First-principles data

LuMoO4Cl(0 0 1) surface (P-1, No. 2), 13.0-Å-thick slab; HISS+SOC; computed band gap E_g: 4.28 eV